DFT results

the gas-phase abstraction Ru(cymene)(tmm) + OH → Ru(cyclo[C(CH(CH3)2)CHCHC(CH2)CHCH])(tmm) + H2O (cymene: p-cymene, tmm: trimethylenemethane) was studied in r²SCAN-D4//ωB97X-D3(BJ) (remark: the same calculation in ωB97M-V missed its lab check on activation energies), where its activation enthalpy at 298 K (from separated reactants, doublet path) equals -73.8 kJ/mol.
A Ga atom (bonded to 4 O; 3.84 Å from the defect) at an O vacancy (charge +2; the missing O was bonded to 2 Ga and 1 Zn; nearest metals Ga at 2.3 Å, Zn at 2.7 Å, Ga at 3.2 Å, Ga at 3.4 Å and Zn at 3.5 Å) in amorphous multicomponent oxide with In, Ga and Zn cations in a mole ratio of 1:3:2 was studied in LAK on r²SCAN geometries (remark: such values missed their lab check; a learned potential made the glass), where its quadrupole coupling C_Q of ⁷¹Ga equals -14.1 MHz.
A defect pair of phosphorus replacing nitrogen and arsenic replacing nitrogen in wurtzite GaN (P6_3mc, No. 186) (charge +2, atom: P with 4 Ga at 2.26 to 2.48 Å and 1 As at 2.46 Å, part of the defect) was studied in HSE06 ΔSCF on r²SCAN geometries (remark: such values missed their lab check, which had only other elements), where its core-level P 2p binding-energy shift (relative to P on Ga's site at charge +2) equals -4.14 eV.
Within transition-state theory on r²SCAN-D4//PBE0-D3(BJ) with Lindemann falloff, the gas-phase reaction CH3C(CH2)OH → CH2CCH2 + H2O (remark: the same calculation in ωB97M-V missed its lab check on main-group rates) is found to have a log10 of the rate constant in s⁻¹ (300 °C, in 100 Pa of N2) of -15.1.
The reaction C4H10O3P* + H2 → BuPO3H2 + H* at a full inhibitor layer of butylphosphonic acid (bound by BuPO3H2 → PC4H10O3* + ½ H2; 5.4 per nm²) on bare W(110) (1.48 nm² cell, gas at 10 Pa) was studied in transition-state theory on rev-vdW-DF2//r²SCAN+rVV10 (remark: r2SCAN+rVV10 missed its lab check on layers' densities and losses), where its Arrhenius activation energy of the reaction from the adsorbed state (250 °C) equals 1.36 eV, its log10 of the rate constant of the reaction from the adsorbed state in s⁻¹ (250 °C) equals 0.0, its log10 of the reverse rate constant in s⁻¹ (250 °C) equals 9.5, its Arrhenius activation energy of desorption of the gaseous product (250 °C) equals 1.49 eV, its log10 of the rate constant of desorption of the gaseous product in s⁻¹ (250 °C) equals 7.9 and its log10 of the reaction probability per collision (250 °C) equals -18.3.
Within LAK on r²SCAN geometries, an O atom (bonded to 1 In, 1 Ga and 1 Zn; 3.72 Å from the defect) at an O vacancy holding one H (charge +1; as H on metal; the missing O was bonded to 2 In and 1 Zn; nearest metals In at 1.9 Å, In at 2.0 Å, In at 3.2 Å, Zn at 3.4 Å and In at 3.4 Å) in amorphous InGaZnO4 of low density (5.53 g/cm³) (remark: such values missed their lab check; a learned potential made the glass; includes a lasting rearrangement of the glass) is found to have a quadrupole coupling C_Q of ¹⁷O of 3.16 MHz.
Within rev-vdW-DF2, BN adsorbed on the Al/Sc termination of Al3Sc(111) is found to have a net Bader charge on the adsorbate of -2.62 e, a work function change on adsorption (one adsorbate per 1.16 nm²) of -0.08 eV and a highest harmonic wavenumber of the adsorbate of 1224 cm-1.
NH3 adsorbed on Al/Rh-terminated RhAl(110) was studied in r²SCAN+rVV10//rev-vdW-DF2 (remark: the same calculation in rev-vdW-DF2 missed its lab check), where its adsorption energy (negative if bound) equals -1.01 eV.
the reactant-side complex (gas-phase oxidative addition, Ni(PF3)3 + SiH2Cl2 → NiH(SiHCl2)(PF3)3) (singlet state) was studied in r²SCAN-D4//ωB97X-D3(BJ) (ωB97X-V for some structures) (remark: not checked against measurements), where its enthalpy at 298 K relative to the separated reactants equals -57.0 kJ/mol.
gaseous Ta(SiF2I)I4 was studied in ωB97X-D3(BJ), where its dipole moment equals 1.06 D.
Within DFT-PBEsol, randomly distributed C_N substitutional defects in TiN (Fm-3m, No. 225) (5.8 defects per 100 lattice sites, i.e. 12% of the N sublattice) is found to have a density of states at the Fermi level of 0.38 states/(eV atom).
Within HSE06 on r²SCAN+rVV10 geometries, vacancy-compensated Sr-doped Pca2₁ ZrO2, Sr on 3.12% of cation sites and vacancies on 1.56% of O sites (biaxially strained (+1%) (001) film, single Zr31SrO63 SQS, coherent polarization reversal through the tetragonal structure) (remark: the tetragonal structure is distorted) is found to have a theoretical band gap (at the transition state) of 5.37 eV.
Within transition-state theory on ωB97M-V//r²SCAN+rVV10, the reaction Si-H* + SiCl4 → Si-SiCl3* + HCl on H-passivated Si(110) with a single H bonded to every outermost Si atom (at a gas pressure of 10 Pa, in a 1.25 nm² simulation cell) (remark: r2SCAN+rVV10 missed its lab check on sticking probabilities; with estimated vibrations) is found to have a log10 of the net rate per site in s⁻¹, ignoring competing reactions (150 °C) of -32.9, a log10 of the net rate per site in s⁻¹, ignoring competing reactions (250 °C) of -26.5, a log10 of the net rate per site in s⁻¹, ignoring competing reactions (350 °C) of -22.2 and a log10 of the net rate per site in s⁻¹, ignoring competing reactions (450 °C) of -19.1.
Nb3Si2 (P4/mbm, No. 127) (r2SCAN lattice parameters and atomic positions) was studied in HSE06 + Boltzmann transport with a constant relaxation time (remark: the same calculation in r2SCAN missed its lab check on Hall coefficients for a constant mean free path), where its ordinary weak-field Hall coefficient at 295 K (negative if electron-like) (field along a) equals -4.30 ×10⁻¹⁰ m³/C, its ordinary weak-field Hall coefficient at 295 K (negative if electron-like) (field along c) equals -5.60 ×10⁻¹⁰ m³/C and its ordinary weak-field Hall coefficient at 295 K (negative if electron-like) (averaged over directions) equals -4.74 ×10⁻¹⁰ m³/C.
An O atom (bonded to 2 In, 1 Ga and 1 Zn at 1.86 to 2.26 Å) in amorphous In-Ga-Zn oxide (In:Ga:Zn = 1:2:1) (defect-free, quenched sample 1) was studied in LAK on r²SCAN geometries (remark: such values missed their lab check; a learned potential made the glass), where its quadrupole coupling C_Q of ¹⁷O equals -1.64 MHz.
Within DFT-HSE06, La3Ga (Pm-3m, No. 221) (r2SCAN lattice parameters and atomic positions) (remark: the lattice has imaginary phonons at 295 K in one or more functionals) is found to have a product ρλ of resistivity and mean free path (constant mean free path) of 11.2 ×10⁻¹⁶ Ω m².